DFT results

We ran r2SCAN+rVV10 on the reaction Ta-O + HBr → Ta-Br + H-O of one molecule with one Ta-O bond in glassy Ta2O5 (one 1.9 Å bond screened for low saddle-point and product energies, nearest neighbours 5 O for the attacked Ta and 2 Ta for the leaving O, whose bond angle is 147°) (remark: a learned potential made the glass; the attacked bond doesn't fully break) and found that its zero-point energy correction to the transition-state energy relative to the free gas and the empty glass is 0.02 eV.
We ran r2SCAN+rVV10 on the reaction Se-Se + HCl → Se-Cl + H-Se of one molecule with one Se-Se bond in glassy GeSe2 (at one 2.4 Å bond picked for a low transition state, with the attacked Se bonded to 1 Ge and 1 Se, and the leaving Se to 1 Ge and 1 Se at an angle of 94° to the bond) (remark: a learned potential made the glass; the highest of 2 saddles; rough, as the saddle's unstable mode wasn't resolved) and found that its zero-point energy correction to the transition-state energy relative to the free gas and the empty glass is 0.03 eV.
When the reaction Mg-O + NH3 → Mg-NH2 + H-O of one molecule with one Mg-O bond in glassy MgSiO3 (site: one bond selected for low TS energy, length: 1.97 Å, attacked Mg neighbours: 4 O, leaving O neighbours: 1 Si + 2 Mg, angles to the bond at O: 91°, 141°) is calculated with r2SCAN+rVV10 (remark: a learned potential made the glass; other bonds change too; the attacked bond doesn't fully break), the zero-point energy correction to the transition-state energy relative to the free gas and the empty glass is 0.08 eV and the ZPE correction to ΔE_rxn (relative to the separated gas molecule and glass) is 0.10 eV.